Relaxed structures from a DFT study of Be on Y's site in YAl3N4 (Cm)

They can include metastable forms and reference structures, such as a clean host or a free molecule. Learned potentials proposed many of the starting structures, and made any amorphous part.

A periodic cell (Al27BeN36Y8, charge -1), relaxed in r2SCAN with forces of up to 0.16 eV/Å left:
72
Lattice="0 -9.8123 0 9.1326 0 5.0285 -8.6343 -4.9061 5.0669" pbc="T T T"
Be -0.044 -9.81 0.032
N 0.117 -8.434 1.149
N 0.117 -1.376 1.148
N 0.147 -4.905 1.275
Al 1.783 -8.259 2.005
Al 1.782 -1.548 2.007
Al 1.836 -4.904 2.056
Al -1.292 -8.25 2.367
Al -1.319 -4.909 2.402
Al -1.294 -1.567 2.364
N -1.21 -9.816 3.449
N -1.186 -6.575 3.371
N 4.714 -4.908 3.414
N -1.184 -3.241 3.37
N 4.774 -8.195 3.468
N 4.775 -1.621 3.467
N 1.287 -8.184 3.905
N 1.29 -4.903 3.936
N 1.287 -1.624 3.907
N -4.644 -9.809 3.96
N -4.648 -6.514 3.993
N -4.646 -3.291 3.991
Al 0.407 -6.548 4.444
Al 6.341 -4.904 4.446
Al 0.408 -3.26 4.444
Al -5.525 -11.453 4.485
Al 0.401 -9.81 4.458
Al -5.525 -8.166 4.487
Al 6.411 -8.22 4.491
Al -5.625 -4.903 4.55
Al 6.412 -1.587 4.49
Y -2.711 -9.813 5.04
Y 3.218 -8.153 5.032
Y -2.674 -6.516 5.034
Y 3.217 -4.906 5.043
Y -2.673 -3.298 5.034
Y 3.221 -1.657 5.032
N -2.574 -11.468 6.38
N 3.34 -9.812 6.357
N -2.574 -8.159 6.38
N 3.318 -6.517 6.43
N -2.504 -4.907 6.445
N 3.318 -3.295 6.43
N -5.847 -11.471 6.521
N 0.095 -9.811 6.499
N 6.01 -8.175 6.509
N -5.847 -8.148 6.522
N 0.111 -6.544 6.505
N 6.013 -4.904 6.492
N 0.111 -3.264 6.506
N 6.009 -1.632 6.507
N -5.752 -4.903 6.567
Al -0.862 -11.453 7.135
Al 5.049 -9.809 7.115
Al -0.861 -8.168 7.134
Al 5.048 -6.534 7.142
Al 5.048 -3.275 7.141
Al -0.795 -4.905 7.239
Al -4.043 -11.478 7.516
Al 1.868 -9.814 7.497
Al -4.043 -8.15 7.515
Al -4.019 -4.908 7.525
Al 1.836 -6.5 7.575
Al 1.835 -3.317 7.573
N 2.006 -11.445 8.473
N 2.006 -8.185 8.475
N 1.791 -4.908 8.697
N -1.414 -11.444 9.002
N -1.414 -8.175 9.002
N -1.193 -4.903 9.146
Y 0.519 -11.542 10.081
Y 0.517 -8.079 10.081

A periodic cell (Al27BeN36Y8, charge +1), relaxed in r2SCAN with forces of up to 0.31 eV/Å left:
72
Lattice="0 -9.8123 0 9.1326 0 5.0285 -8.6343 -4.9061 5.0669" pbc="T T T"
Y 0.053 -6.825 0.135
Y 0.055 -2.979 0.129
N 0.147 -4.901 1.144
N 0.132 -9.012 1.239
N 0.133 -0.8 1.242
Al 1.809 -4.902 2.026
Al 1.928 -8.343 2.097
Al 1.929 -1.465 2.097
Al -1.302 -4.902 2.314
Al -1.388 -11.278 2.439
Al -1.388 -8.341 2.437
N -1.103 -6.614 3.236
N -1.105 -3.193 3.239
N 4.767 -4.906 3.413
N 4.784 -8.211 3.488
N 4.786 -1.6 3.487
N -1.27 -9.809 3.587
N 1.316 -8.221 3.911
N 1.303 -4.905 3.894
N 1.316 -1.591 3.911
N -4.686 -9.81 4.016
N -4.621 -6.525 3.997
N -4.625 -3.283 3.997
Al 0.455 -6.562 4.397
Al 0.453 -3.248 4.399
Al -5.551 -11.472 4.494
Al 0.394 -9.812 4.536
Al 6.417 -8.224 4.481
Al -5.55 -8.148 4.495
Al -5.574 -4.906 4.535
Al 6.416 -4.904 4.473
Al 6.417 -1.586 4.482
Y -2.604 -6.543 4.982
Y 3.237 -4.906 5.028
Y -2.609 -3.274 4.983
Y 3.237 -11.448 5.084
Y 3.236 -8.175 5.085
Y -2.783 -9.812 5.169
N -2.551 -11.52 6.421
N 3.298 -9.812 6.445
N -2.552 -8.108 6.421
N 3.323 -6.513 6.433
N -2.487 -4.908 6.364
N 3.321 -3.299 6.433
N -5.917 -11.519 6.524
N 0.095 -9.812 6.54
N 6.012 -8.206 6.518
N -5.914 -8.099 6.526
N 0.125 -6.548 6.455
N 6.02 -4.903 6.495
N 0.125 -3.266 6.455
N 6.013 -1.603 6.518
N -5.656 -4.903 6.564
Al 5.05 -6.528 7.144
Al -0.783 -4.906 7.142
Al 5.048 -3.281 7.145
Al -0.827 -11.468 7.172
Al 5.009 -9.81 7.173
Al -0.827 -8.158 7.172
Al 1.826 -6.51 7.541
Al -3.944 -4.905 7.511
Al 1.824 -3.304 7.544
Al -4.009 -11.499 7.553
Al 1.816 -9.813 7.583
Al -4.009 -8.124 7.554
N 1.927 -8.148 8.549
N 1.925 -11.479 8.551
N 1.8 -4.909 8.667
N -1.328 -11.473 9.066
N -1.327 -8.148 9.065
N -1.173 -4.905 9.064
Be 0.434 -4.903 9.759

A periodic cell (Al27BeN36Y8, atomic moments summing to 0.8 μB), relaxed in r2SCAN with forces of up to 0.13 eV/Å left:
72
Lattice="0 -9.8123 0 9.1326 0 5.0285 -8.6343 -4.9061 5.0669" pbc="T T T"
Y 0.047 -6.711 0.038
Y 0.047 -3.106 0.042
N 0.138 -8.584 1.199
N 0.155 -4.911 1.228
N 0.136 -1.225 1.188
Al 1.852 -8.282 2.054
Al 1.838 -4.906 2.051
Al 1.849 -1.524 2.051
Al -1.327 -11.351 2.402
Al -1.329 -8.273 2.407
Al -1.309 -4.909 2.375
N -1.152 -6.581 3.337
N -1.149 -3.232 3.33
N 4.745 -4.908 3.422
N -1.222 -9.814 3.497
N 4.789 -8.199 3.481
N 4.79 -1.617 3.479
N 1.308 -8.194 3.918
N 1.305 -4.904 3.925
N 1.307 -1.613 3.916
N -4.652 -9.809 3.983
N -4.636 -6.516 4.001
N -4.634 -3.289 3.999
Al 0.433 -6.549 4.438
Al 0.434 -3.257 4.435
Al -5.524 -11.459 4.494
Al 0.408 -9.809 4.49
Al -5.525 -8.16 4.494
Al 6.42 -8.222 4.493
Al 6.379 -4.903 4.46
Al 6.422 -1.585 4.493
Al -5.604 -4.902 4.552
Y -2.645 -6.524 5.023
Y 3.233 -4.905 5.044
Y -2.642 -3.289 5.018
Y -2.725 -9.813 5.086
Y 3.237 -8.16 5.058
Y 3.238 -1.649 5.054
N -2.559 -11.484 6.398
N 3.332 -9.812 6.395
N -2.558 -8.143 6.4
N 3.323 -6.513 6.441
N -2.493 -4.905 6.421
N 3.325 -3.295 6.438
N -5.859 -11.486 6.53
N 0.103 -9.81 6.512
N 6.019 -8.183 6.518
N -5.864 -8.135 6.529
N 0.121 -6.543 6.493
N 6.023 -4.904 6.495
N 0.122 -3.264 6.492
N 6.02 -1.623 6.515
N -5.713 -4.903 6.576
Al -0.841 -11.456 7.15
Al 5.043 -9.81 7.139
Al 5.053 -6.529 7.149
Al 5.055 -3.278 7.147
Al -0.84 -8.165 7.151
Al -0.787 -4.902 7.207
Al -4.024 -11.483 7.533
Al 1.855 -9.814 7.527
Al -4.024 -8.145 7.533
Al -3.984 -4.907 7.529
Al 1.833 -6.5 7.566
Al 1.835 -3.314 7.564
N 1.982 -11.454 8.503
N 1.98 -8.175 8.504
N 1.79 -4.907 8.701
N -1.369 -11.453 9.029
N -1.367 -8.165 9.03
N -1.168 -4.902 9.125
Be 0.453 -4.907 9.971

A periodic cell (Al54BeN72Y17, charge -1), relaxed in r2SCAN:
144
Lattice="-6.4205 -3.2708 -10.0826 -5.9223 -11.4476 0.0128 -11.8446 6.5415 0.0256" pbc="T T T"
Y -18.281 -6.527 -10.055
Y -18.279 -9.797 -10.041
Be -6.465 -3.269 -10.033
N -12.209 -13.361 -8.904
N -18.139 1.914 -8.899
N -12.185 -9.897 -8.748
N -18.092 -8.157 -8.697
N -12.191 -6.58 -8.729
N -18.123 -4.877 -8.72
N -12.205 -3.282 -8.727
N -18.115 -1.55 -8.748
N -12.199 0 -8.718
N -15.44 -9.817 -8.596
N -9.528 -8.188 -8.625
N -15.437 -6.534 -8.594
N -21.386 -4.936 -8.595
N -9.534 -4.902 -8.619
N -15.453 -3.256 -8.603
N -9.533 -1.648 -8.619
N -15.468 0.035 -8.609
N -21.296 -8.174 -8.544
Al -16.474 1.734 -8.051
Al -10.485 -9.844 -7.994
Al -16.391 -8.174 -7.959
Al -22.386 -6.632 -8.028
Al -10.479 -6.548 -7.993
Al -16.417 -4.894 -7.973
Al -10.493 -3.277 -7.987
Al -16.42 -1.597 -7.985
Al -10.482 -0.011 -7.988
Al -7.709 -4.822 -7.72
Al -7.709 -1.722 -7.718
Al -13.662 -9.848 -7.635
Al -19.574 -8.166 -7.579
Al -13.671 -6.558 -7.615
Al -19.606 -4.903 -7.604
Al -13.685 -3.273 -7.615
Al -19.592 -1.604 -7.634
Al -13.693 0.011 -7.613
N -13.516 -11.51 -6.696
N -7.606 -6.484 -6.717
N -13.546 -8.207 -6.623
N -19.449 -6.525 -6.59
N -13.553 -4.919 -6.624
N -7.643 -3.27 -6.624
N -19.473 -3.244 -6.627
N -13.573 -1.634 -6.617
N -13.519 1.637 -6.614
N -5.125 -1.65 -6.173
N -16.993 1.655 -6.163
N -11.027 -9.825 -6.113
N -16.948 -8.172 -6.082
N -11.041 -6.547 -6.113
N -16.969 -4.892 -6.101
N -11.067 -3.274 -6.116
N -16.971 -1.621 -6.112
N -11.034 -0.012 -6.108
Al -11.923 -11.469 -5.644
Al -11.923 -8.19 -5.599
Al -17.847 -6.531 -5.556
Al -11.941 -4.915 -5.596
Al -17.86 -3.259 -5.584
Al -6.025 -3.264 -5.629
Al -11.948 -1.636 -5.598
Al -17.858 0.024 -5.634
Al -11.918 1.632 -5.585
Y -9.084 -6.529 -5.069
Y -9.08 -0.007 -5.068
Y -15.066 1.637 -5.059
Y -9.121 -13.062 -5.026
Y -9.093 -9.828 -5.001
Y -15.031 -8.15 -4.976
Y -15.053 -4.907 -5
Y -9.138 -3.268 -5.034
Y -15.065 -1.664 -4.981
N -8.973 -8.155 -3.7
N -8.984 -4.91 -3.686
N -8.978 -1.626 -3.686
N -14.905 0.012 -3.687
N -8.967 1.62 -3.695
N -14.888 3.266 -3.698
N -8.912 -11.455 -3.626
N -14.936 -6.506 -3.608
N -6.312 -6.524 -3.597
N -14.948 -3.307 -3.611
N -6.295 -3.261 -3.569
N -12.251 -1.647 -3.551
N -6.291 -0.005 -3.584
N -12.22 1.627 -3.555
N -12.236 -8.174 -3.545
N -18.136 -6.543 -3.524
N -12.242 -4.908 -3.546
N -18.152 -3.261 -3.539
Al -7.266 -8.167 -2.945
Al -13.217 -6.527 -2.896
Al -7.272 -4.897 -2.947
Al -13.228 -3.288 -2.902
Al -7.267 -1.635 -2.947
Al -13.202 0.004 -2.935
Al -7.264 1.631 -2.944
Al -13.185 3.271 -2.934
Al -19.046 -4.908 -2.808
Al -10.438 -8.177 -2.564
Al -10.463 -4.912 -2.569
Al -4.504 -3.256 -2.58
Al -10.464 -1.636 -2.574
Al -16.386 0.008 -2.568
Al -4.51 0 -2.584
Al -10.452 1.631 -2.575
Al -16.418 -6.498 -2.47
Al -16.429 -3.313 -2.473
N -10.276 -9.826 -1.584
N -10.346 -6.545 -1.571
N -4.409 -4.895 -1.608
N -10.341 -3.272 -1.58
N -16.264 -1.615 -1.583
N -4.354 -1.614 -1.59
N -10.324 -0.006 -1.589
N -10.324 3.252 -1.591
N -16.476 -4.904 -1.351
N -7.83 -8.171 -1.079
N -7.836 -4.907 -1.074
N -7.816 -1.637 -1.071
N -13.758 0.001 -1.066
N -7.812 1.635 -1.071
N -13.753 3.272 -1.07
N -13.795 -6.518 -1.035
N -13.802 -3.289 -1.039
N -1.685 0.004 -0.947
Al -8.72 -6.552 -0.555
Al -8.719 -3.271 -0.555
Al -8.71 0 -0.559
Al -14.637 1.648 -0.554
Al -8.726 3.27 -0.554
Al -8.639 -9.86 -0.538
Al -14.765 -4.903 -0.472
Al -14.658 -1.63 -0.545
Al -2.716 -1.584 -0.548
Y -5.902 -8.327 0.002
Y -5.9 -4.966 0.011
Y -5.871 -1.66 0.01
Y -11.827 0.053 0.02
Y -5.867 1.634 0.008
Y -11.822 3.422 0.004

A periodic cell (Al54BeN72Y17, charge +1), relaxed in r2SCAN with forces of up to 0.12 eV/Å left:
144
Lattice="-6.4205 -3.2708 -10.0826 -5.9223 -11.4476 0.0128 -11.8446 6.5415 0.0256" pbc="T T T"
Y -12.306 -11.844 -9.989
Y -18.221 0.396 -9.977
N -6.29 -4.071 -8.85
N -12.211 -13.916 -8.835
N -12.19 -10.039 -8.823
N -12.197 -6.623 -8.77
N -18.138 -4.836 -8.771
N -12.24 -3.293 -8.778
N -18.13 -1.41 -8.817
N -12.214 -0.005 -8.753
N -18.075 -8.152 -8.747
N -15.44 -9.837 -8.621
N -21.217 -8.173 -8.568
N -9.544 -8.208 -8.648
N -15.448 -6.53 -8.628
N -21.432 -4.997 -8.618
N -9.537 -4.89 -8.644
N -15.486 -3.224 -8.633
N -9.536 -1.676 -8.647
N -15.522 0.101 -8.636
Al -10.505 -9.883 -8.029
Al -16.385 -8.175 -8.001
Al -22.242 -6.697 -7.961
Al -10.501 -6.574 -8.019
Al -16.432 -4.88 -8.012
Al -10.552 -3.284 -8.015
Al -16.444 -1.559 -8.02
Al -10.501 -0.008 -8.014
Al -16.329 1.803 -7.979
Al -13.665 -9.894 -7.697
Al -13.685 -6.576 -7.663
Al -7.828 -4.743 -7.659
Al -7.826 -1.807 -7.659
Al -19.603 -1.568 -7.692
Al -19.505 -8.164 -7.587
Al -19.59 -4.892 -7.629
Al -13.709 -3.273 -7.649
Al -13.685 0.022 -7.626
N -13.491 -11.584 -6.779
N -7.581 -6.417 -6.796
N -13.541 -8.252 -6.685
N -13.572 -4.937 -6.664
N -19.48 -3.207 -6.685
N -13.592 -1.625 -6.653
N -19.457 -6.512 -6.62
N -13.531 1.64 -6.623
N -7.695 -3.274 -6.528
N -11.041 -9.848 -6.157
N -11.109 -3.282 -6.158
N -5.106 -1.681 -6.189
N -16.992 -1.598 -6.157
N -16.964 1.686 -6.171
N -16.964 -8.172 -6.119
N -11.032 -6.561 -6.137
N -16.985 -4.879 -6.139
N -11.03 -0.016 -6.131
Al -11.911 -11.492 -5.68
Al -17.844 0.048 -5.665
Al -11.93 -8.207 -5.638
Al -17.848 -6.525 -5.593
Al -11.962 -4.934 -5.631
Al -6.037 -3.266 -5.582
Al -17.87 -3.24 -5.632
Al -11.969 -1.633 -5.625
Al -11.917 1.629 -5.596
Y -9.06 -6.534 -5.1
Y -9.06 0.008 -5.103
Y -9.103 -9.813 -5.046
Y -15.033 -8.149 -5.035
Y -20.942 -6.544 -4.991
Y -15.068 -4.907 -5.034
Y -9.237 -3.27 -4.983
Y -15.084 -1.665 -5.018
Y -15.038 1.63 -5.011
N -8.945 -11.44 -3.671
N -8.969 -8.156 -3.712
N -8.998 -4.941 -3.697
N -9.003 -1.591 -3.704
N -14.932 -0.027 -3.677
N -9.016 1.642 -3.721
N -14.88 3.265 -3.66
N -12.258 -8.179 -3.582
N -18.16 -6.538 -3.567
N -14.971 -6.518 -3.641
N -6.318 -6.52 -3.623
N -12.262 -4.919 -3.577
N -18.164 -3.258 -3.585
N -14.973 -3.303 -3.637
N -6.305 -3.258 -3.572
N -12.268 -1.656 -3.581
N -6.321 -0.003 -3.623
N -12.25 1.621 -3.571
Al -7.257 -8.166 -2.95
Al -7.286 -4.905 -2.957
Al -7.295 -1.625 -2.965
Al -7.304 1.644 -2.978
Al -13.241 -6.531 -2.937
Al -19.073 -4.899 -2.903
Al -13.242 -3.293 -2.936
Al -13.218 -0.02 -2.943
Al -13.169 3.266 -2.914
Al -10.458 -8.178 -2.602
Al -10.477 -4.937 -2.578
Al -4.527 -3.258 -2.586
Al -10.489 -1.622 -2.587
Al -16.411 0 -2.559
Al -4.541 0.004 -2.623
Al -10.496 1.637 -2.588
Al -16.456 -6.513 -2.53
Al -16.46 -3.295 -2.53
N -10.288 -9.828 -1.613
N -10.341 -6.571 -1.582
N -4.405 -4.887 -1.613
N -10.355 -3.279 -1.617
N -4.362 -1.604 -1.612
N -10.357 0.001 -1.607
N -10.43 3.27 -1.56
N -16.355 -1.631 -1.538
N -16.509 -4.903 -1.393
N -7.762 -8.2 -1.057
N -13.829 -6.516 -1.077
N -7.839 -4.918 -1.089
N -13.829 -3.291 -1.075
N -7.843 -1.631 -1.096
N -13.782 -0.014 -1.072
N -7.861 1.657 -1.102
N -1.683 0.002 -1.03
N -13.684 3.291 -1.024
Al -8.669 -9.859 -0.588
Al -8.709 -6.575 -0.567
Al -8.734 -3.28 -0.583
Al -14.684 -1.639 -0.57
Al -2.744 -1.587 -0.59
Al -8.741 0.005 -0.584
Al -14.631 1.657 -0.559
Al -8.768 3.285 -0.591
Al -14.755 -4.901 -0.52
Be -17.858 -4.904 -0.295
Y -11.877 -6.525 0.002
Y -5.903 -5.043 -0.01
Y -11.872 -3.235 -0.009
Y -5.902 -1.69 -0.025
Y -11.842 0.133 -0.001
Y -5.907 1.63 -0.039

A periodic cell (Al54BeN72Y17, atomic moments summing to 0.8 μB), relaxed in r2SCAN:
144
Lattice="-6.4205 -3.2708 -10.0826 -5.9223 -11.4476 0.0128 -11.8446 6.5415 0.0256" pbc="T T T"
Y -12.308 -11.686 -10.061
Y -18.223 0.239 -10.054
N -12.191 -13.514 -8.875
N -18.122 2.071 -8.871
N -12.178 -9.949 -8.789
N -12.183 -6.594 -8.753
N -12.207 -3.287 -8.755
N -18.113 -1.5 -8.787
N -18.076 -8.156 -8.725
N -18.121 -4.862 -8.747
N -12.197 -0.003 -8.74
N -15.431 -9.825 -8.614
N -21.26 -8.174 -8.557
N -9.525 -8.195 -8.641
N -15.433 -6.532 -8.617
N -21.397 -4.958 -8.611
N -9.523 -4.898 -8.636
N -15.457 -3.244 -8.624
N -9.521 -1.656 -8.637
N -15.483 0.058 -8.628
Al -10.482 -9.855 -8.016
Al -16.379 -8.175 -7.984
Al -22.314 -6.652 -8.002
Al -10.479 -6.556 -8.011
Al -16.413 -4.89 -7.998
Al -10.506 -3.279 -8.004
Al -16.421 -1.587 -8.007
Al -10.482 -0.01 -8.006
Al -16.403 1.756 -8.025
Al -13.655 -9.861 -7.667
Al -7.752 -4.797 -7.698
Al -7.75 -1.748 -7.697
Al -19.588 -1.594 -7.663
Al -19.538 -8.165 -7.59
Al -13.667 -6.563 -7.643
Al -19.593 -4.899 -7.621
Al -13.685 -3.273 -7.637
Al -13.682 0.014 -7.626
N -7.586 -6.463 -6.755
N -13.495 -11.533 -6.733
N -13.535 -8.222 -6.656
N -19.467 -3.232 -6.657
N -19.443 -6.521 -6.609
N -13.55 -4.925 -6.648
N -7.65 -3.271 -6.598
N -13.571 -1.632 -6.64
N -13.515 1.637 -6.628
N -5.105 -1.66 -6.182
N -16.97 1.666 -6.171
N -11.024 -9.832 -6.139
N -16.945 -8.172 -6.106
N -11.028 -6.551 -6.13
N -16.964 -4.888 -6.125
N -11.073 -3.277 -6.14
N -16.97 -1.613 -6.138
N -11.023 -0.014 -6.126
Al -11.907 -11.476 -5.661
Al -17.842 0.032 -5.651
Al -11.916 -8.194 -5.622
Al -17.837 -6.529 -5.58
Al -11.939 -4.921 -5.617
Al -17.854 -3.254 -5.612
Al -6.016 -3.264 -5.616
Al -11.947 -1.635 -5.617
Al -11.908 1.63 -5.6
Y -9.066 -6.531 -5.088
Y -9.066 -0.001 -5.09
Y -9.088 -9.823 -5.027
Y -15.022 -8.147 -5.008
Y -20.944 -6.529 -5.001
Y -15.049 -4.908 -5.022
Y -9.165 -3.267 -5.024
Y -15.062 -1.665 -5.003
Y -15.043 1.635 -5.048
N -8.965 -8.156 -3.714
N -8.981 -4.92 -3.699
N -8.979 -1.612 -3.702
N -14.906 -0.003 -3.692
N -8.976 1.629 -3.714
N -14.875 3.265 -3.691
N -8.915 -11.447 -3.649
N -12.236 -8.176 -3.567
N -14.943 -6.509 -3.627
N -6.307 -6.522 -3.616
N -12.244 -4.912 -3.565
N -18.147 -3.259 -3.564
N -14.952 -3.307 -3.627
N -6.29 -3.259 -3.579
N -12.25 -1.651 -3.571
N -6.292 -0.003 -3.605
N -12.222 1.624 -3.572
N -18.135 -6.54 -3.548
Al -7.255 -8.165 -2.959
Al -7.269 -4.898 -2.959
Al -7.27 -1.631 -2.963
Al -7.27 1.636 -2.966
Al -13.218 -6.528 -2.92
Al -19.047 -4.904 -2.853
Al -13.226 -3.289 -2.923
Al -13.199 -0.006 -2.948
Al -13.169 3.268 -2.938
Al -10.438 -8.177 -2.587
Al -10.461 -4.921 -2.582
Al -4.503 -3.256 -2.592
Al -10.466 -1.632 -2.589
Al -16.387 0.008 -2.576
Al -4.513 0.003 -2.606
Al -10.46 1.632 -2.592
Al -16.426 -6.504 -2.502
Al -16.435 -3.306 -2.504
N -10.27 -9.826 -1.6
N -10.335 -6.554 -1.584
N -4.397 -4.891 -1.619
N -10.34 -3.274 -1.603
N -16.292 -1.616 -1.575
N -4.345 -1.61 -1.605
N -10.327 -0.004 -1.607
N -10.357 3.254 -1.589
N -16.49 -4.904 -1.363
N -7.793 -8.178 -1.081
N -13.802 -6.517 -1.058
N -7.829 -4.909 -1.089
N -13.808 -3.291 -1.06
N -7.817 -1.634 -1.09
N -13.758 -0.005 -1.078
N -7.821 1.643 -1.092
N -13.712 3.276 -1.062
N -1.664 0.004 -0.981
Al -8.642 -9.858 -0.565
Al -8.707 -6.558 -0.568
Al -8.717 -3.273 -0.575
Al -14.657 -1.631 -0.563
Al -2.717 -1.585 -0.572
Al -8.713 0.002 -0.578
Al -14.625 1.651 -0.563
Al -8.731 3.274 -0.576
Al -14.754 -4.903 -0.492
Be -17.819 -4.905 -0.091
Y -11.858 -6.528 0.018
Y -5.893 -4.99 -0.008
Y -11.858 -3.248 0.005
Y -5.875 -1.671 -0.012
Y -11.823 0.078 0.001
Y -5.875 1.632 -0.018

A periodic cell (Al27BeN36Y8, charge +1), relaxed in HSE06 with forces of up to 0.11 eV/Å left:
72
Lattice="0 -9.8123 0 9.1326 0 5.0285 -8.6343 -4.9061 5.0669" pbc="T T T"
Y 0.058 -6.827 0.134
Y 0.058 -2.977 0.131
N 0.143 -4.902 1.139
N 0.132 -9.014 1.235
N 0.132 -0.796 1.238
Al 1.807 -4.903 2.022
Al 1.927 -8.341 2.094
Al 1.927 -1.467 2.096
Al -1.303 -4.905 2.314
Al -1.388 -11.282 2.436
Al -1.389 -8.341 2.436
N -1.111 -6.614 3.246
N -1.112 -3.196 3.247
N 4.766 -4.908 3.42
N 4.782 -8.213 3.492
N 4.782 -1.602 3.491
N -1.271 -9.811 3.583
N 1.321 -11.402 3.913
N 1.321 -8.219 3.911
N 1.306 -4.904 3.892
N -4.683 -9.809 4.016
N -4.618 -6.523 3.998
N -4.62 -3.283 3.997
Al 0.453 -6.56 4.393
Al 0.453 -3.247 4.395
Al -5.551 -11.473 4.493
Al 0.394 -9.81 4.534
Al 6.418 -8.225 4.481
Al -5.551 -8.146 4.493
Al -5.578 -4.904 4.535
Al 6.419 -4.904 4.473
Al 6.417 -1.584 4.48
Y -2.606 -6.542 4.986
Y 3.237 -4.905 5.03
Y -2.608 -3.273 4.986
Y 3.238 -11.447 5.083
Y 3.237 -8.176 5.084
Y -2.779 -9.813 5.164
N -2.552 -11.516 6.416
N 3.296 -9.812 6.441
N -2.553 -8.112 6.416
N 3.322 -6.514 6.428
N -2.489 -4.907 6.359
N 3.321 -3.296 6.428
N -5.919 -11.519 6.521
N 0.096 -9.811 6.54
N 6.012 -8.206 6.519
N -5.918 -8.1 6.523
N 0.125 -6.547 6.455
N 6.02 -4.903 6.495
N 0.126 -3.263 6.456
N 6.012 -1.601 6.518
N -5.659 -4.904 6.568
Al 5.049 -6.527 7.145
Al -0.783 -4.905 7.14
Al 5.049 -3.281 7.145
Al -0.827 -11.467 7.172
Al 5.008 -9.81 7.172
Al -0.827 -8.155 7.172
Al 1.827 -6.511 7.543
Al -3.941 -4.908 7.512
Al 1.826 -3.304 7.544
Al -4.002 -11.501 7.557
Al 1.819 -9.814 7.587
Al -4.003 -8.127 7.557
N 1.923 -11.48 8.554
N 1.924 -8.148 8.553
N 1.794 -4.909 8.671
N -1.324 -11.475 9.069
N -1.324 -8.146 9.068
N -1.169 -4.905 9.063
Be 0.432 -4.903 9.763

A periodic cell (Al27BeN36Y8, charge -1), relaxed in HSE06 with forces of up to 0.17 eV/Å left:
72
Lattice="0 -9.8123 0 9.1326 0 5.0285 -8.6343 -4.9061 5.0669" pbc="T T T"
Be -0.047 -9.811 0.04
N 0.121 -8.436 1.149
N 0.12 -1.375 1.15
N 0.146 -4.906 1.266
Al 1.79 -8.267 2.007
Al 1.791 -1.543 2.007
Al 1.836 -4.905 2.051
Al -1.294 -8.253 2.362
Al -1.317 -4.906 2.396
Al -1.294 -1.557 2.362
N -1.189 -6.572 3.368
N 4.711 -4.907 3.423
N -1.188 -3.239 3.368
N -1.217 -9.812 3.454
N 4.772 -8.192 3.474
N 4.772 -1.623 3.472
N 1.288 -8.185 3.907
N 1.291 -4.904 3.932
N 1.29 -1.623 3.907
N -4.641 -9.809 3.966
N -4.644 -6.516 3.997
N -4.643 -3.291 3.997
Al 0.405 -6.548 4.437
Al 6.343 -4.904 4.447
Al 0.406 -3.26 4.436
Al -5.528 -11.454 4.483
Al 0.396 -9.811 4.455
Al -5.53 -8.166 4.483
Al 6.413 -8.219 4.493
Al 6.412 -1.589 4.493
Al -5.627 -4.904 4.555
Y -2.711 -9.814 5.043
Y 3.217 -8.149 5.037
Y -2.67 -6.52 5.038
Y 3.213 -4.905 5.044
Y -2.669 -3.292 5.038
Y 3.219 -1.662 5.037
Y -8.61 -8.069 5.052
N -2.574 -11.465 6.375
N 3.338 -9.812 6.351
N -2.575 -8.161 6.374
N 3.313 -6.514 6.424
N -2.502 -4.906 6.437
N 3.312 -3.299 6.425
N -5.846 -11.473 6.519
N 0.095 -9.811 6.497
N 6.004 -8.177 6.51
N -5.845 -8.15 6.519
N 0.109 -6.546 6.501
N 6.008 -4.905 6.496
N 0.11 -3.264 6.501
N 6.005 -1.633 6.509
N -5.741 -4.904 6.571
Al -0.861 -11.454 7.135
Al 5.046 -9.811 7.118
Al -0.861 -8.169 7.134
Al 5.042 -6.535 7.143
Al 5.042 -3.275 7.144
Al -0.792 -4.905 7.238
Al -4.036 -11.475 7.517
Al 1.871 -9.813 7.496
Al -4.037 -8.152 7.516
Al -4.008 -4.907 7.531
Al 1.834 -6.5 7.574
Al 1.833 -3.314 7.574
N 2.002 -11.442 8.476
N 2 -8.184 8.475
N 1.792 -4.907 8.7
N -1.409 -11.443 9.004
N -1.409 -8.177 9.004
N -1.192 -4.904 9.146
Y 0.522 -11.556 10.08

A periodic cell (Al27BeN36Y8, net moment 1 μB), relaxed in HSE06:
72
Lattice="0 -9.8123 0 9.1326 0 5.0285 -8.6343 -4.9061 5.0669" pbc="T T T"
Y 0.033 -6.711 0.032
Y 0.033 -3.099 0.032
N 0.125 -8.602 1.177
N 0.138 -4.905 1.212
N 0.126 -1.21 1.178
Al 1.848 -8.289 2.042
Al 1.822 -4.905 2.039
Al 1.847 -1.52 2.042
Al -1.345 -11.345 2.394
Al -1.345 -8.279 2.394
Al -1.321 -4.906 2.364
N -1.168 -6.584 3.325
N -1.168 -3.228 3.325
N 4.727 -4.908 3.416
N -1.241 -9.812 3.491
N 4.77 -8.199 3.476
N 4.77 -1.616 3.474
N 1.3 -8.197 3.904
N 1.294 -4.904 3.913
N 1.3 -1.612 3.905
N -4.661 -9.81 3.977
N -4.642 -6.519 3.993
N -4.642 -3.288 3.992
Al 0.42 -6.553 4.417
Al 6.365 -4.904 4.45
Al 0.42 -3.256 4.417
Al -5.539 -11.46 4.48
Al 0.393 -9.811 4.476
Al -5.54 -8.161 4.48
Al 6.408 -8.22 4.482
Al -5.615 -4.905 4.541
Al 6.407 -1.589 4.481
Y -2.656 -6.525 5.016
Y 3.218 -4.906 5.034
Y -2.656 -3.29 5.015
Y -2.74 -9.814 5.082
Y 3.221 -8.158 5.051
Y 3.223 -1.653 5.05
N -2.572 -11.484 6.385
N 3.321 -9.812 6.378
N -2.572 -8.144 6.384
N 3.312 -6.514 6.423
N -2.503 -4.907 6.406
N 3.312 -3.298 6.423
N -5.877 -11.487 6.515
N 0.091 -9.811 6.501
N 6.007 -8.186 6.508
N -5.877 -8.134 6.516
N 0.111 -6.546 6.48
N 6.009 -4.904 6.489
N 0.111 -3.265 6.481
N 6.007 -1.623 6.506
N -5.719 -4.904 6.566
Al -0.853 -11.458 7.139
Al 5.029 -9.81 7.131
Al -0.854 -8.165 7.139
Al 5.041 -6.53 7.141
Al 5.041 -3.279 7.14
Al -0.795 -4.905 7.195
Al -4.03 -11.483 7.526
Al 1.847 -9.814 7.517
Al -4.03 -8.144 7.526
Al -3.989 -4.907 7.519
Al 1.826 -6.505 7.553
Al 1.825 -3.31 7.554
N 1.964 -11.452 8.498
N 1.964 -8.175 8.498
N 1.782 -4.908 8.688
N -1.376 -11.452 9.022
N -1.376 -8.168 9.022
N -1.184 -4.904 9.113
Be 0.437 -4.904 9.965
